Q: What does SevenNet-0+D3(BJ) (machine-learned potential) give for Sc$_6$YN$_7$ (scandium yttrium nitride) (No. 71)?
A: The formation energy is -2.06 eV per atom.